Calculated properties

baddeleyite-type HfO2, (S_O–S_O) defect complex, charge +1, spin 1/2, on the O site with 3 Hf at a mean 2.08 Å and the O site with 3 Hf at a mean 2.08 Å, about C1 symmetry, nucleus: O with 4 Hf at 2.17 to 2.24 Å, 2.78 Å from the atom with the most spin
functional: r2SCAN on HSE06 geometries
remark: this charge is never the stable one; in a test radical the isotropic part was over 25% off the all-electron value
isotropic ¹⁷O hyperfine constant A_iso: -20.4 MHz
anisotropic ¹⁷O hyperfine coupling constant b (A∥ = a + 2b): -5.52 MHz

siloxane-terminated α-quartz SiO2(0001), bare, etch step (*O)3SiF + HF(g) → (*O)2SiF2 + *OH (HF breaking the Si-O back bond; once the site has reacted with 1 HF), 1.44 nm² cell
functional: transition-state theory on HSE06-D3(BJ)//r2SCAN+rVV10 with a CCSD(T) cluster correction
remark: r2SCAN+rVV10 missed its lab check on barriers
common logarithm of the rate in s⁻¹ per empty site for crossing the barrier from the gas at 1 Torr and 25 °C: -15.4
common logarithm of the rate in s⁻¹ per empty site for crossing the barrier from the gas at 1 Torr and 250 °C: -7.8
common logarithm of the rate in s⁻¹ per empty site for crossing the barrier from the gas at 1 Torr and 600 °C: -3.6
common logarithm of the rate coefficient in s⁻¹ for crossing the barrier from the adsorbed state at 25 °C: -9.9
common logarithm of the rate coefficient in s⁻¹ for crossing the barrier from the adsorbed state at 250 °C: -0.7

Ru substituting for Ni at the coincidence interface of Si-terminated NiSi2(111) with O-terminated α-quartz SiO2(0001), one solute atom per 0.88 nm², matched at 7:4 surface cells, rotated by 19.1°, SiO2 strained by 2.4% and 2.4%
functional: RPBE
remark: not checked against measurements; an idealized interface, with no sites tried inside the SiO2; the partner has distorted
segregation energy at the most stable site, relative to a substitutional site in bulk NiSi2 (negative = favorable segregation): -0.01 eV

H/AlN(0001), with the reaction site excluded from the H coverage, reaction In(CH3)3(g) + NH2* → NH(In(CH3)2)* + CH4(g) (exchange with a surface group; the two bonds swap partners) at a surface Al atom, H on three top atoms in four, a neighbouring Al bears H, 1.00 nm² cell
functional: RPBE//r2SCAN+rVV10
remark: not checked against measurements; a lower path may exist; other bonds change too; the surface rearranged as it relaxed
ΔE‡ (from the start of the path): 1.99 eV
saddle-point energy relative to the separated reactants: 1.22 eV
activation energy of the reverse reaction starting from the adsorbed products: 2.41 eV